Crystal & Symmetry & System & Method & Remark & Result \\
\hline
Nb4GaB & P4/mcc & - & r2SCAN meta-GGA & −2.23 eV and −2.33 eV on other faces & OH adsorption energy (r2SCAN) -1.939 eV \\
Ba2MgMoO6 & Fm-3m & (111) surface, slab: large & r2SCAN meta-GGA & - & OH adsorption energy (r2SCAN) 0.421 eV \\
(11-20) Cu$_3$O$_2$ surface & R-3m & - & r2SCAN meta-GGA & - & OH adsorption energy (r2SCAN) 0.88 eV; OOH adsorption energy (r2SCAN) 4.22 eV; adsorption energy of OH relative to that of OOH at the r²SCAN level -3.342 eV \\
(11-20) Co$_4$Ga$_3$Sn surface & R-3m & - & r2SCAN meta-GGA & - & OH adsorption energy (r2SCAN) -0.50 eV; ΔE_Cl* (r2SCAN) -1.12 eV; atomic chlorine adsorption energy minus OH adsorption energy from the r²SCAN meta-GGA -0.617 eV \\
(100) platinum(II,IV) oxide surface & Pm-3n & - & r2SCAN meta-GGA & - & OH adsorption energy (r2SCAN) 0.54 eV; OOH adsorption energy (r2SCAN) 4.04 eV; adsorption energy of OH relative to that of OOH at the r²SCAN level -3.496 eV \\
(11-20) Ti$_3$Se$_4$ surface & P6$_3$/m & slab: large & r2SCAN meta-GGA & - & OH adsorption energy (r2SCAN) -1.83 eV \\
(201) Pr$_2$Pd$_2$Ag surface & P4/mbm & - & r2SCAN meta-GGA & - & OH adsorption energy (r2SCAN) -2.07 eV; OOH adsorption energy (r2SCAN) 1.18 eV; adsorption energy of OH relative to that of OOH at the r²SCAN level -3.245 eV \\
MgRuB & Fddd & - & r2SCAN meta-GGA & −2.51 eV on another face & OH adsorption energy (r2SCAN) -1.82 eV \\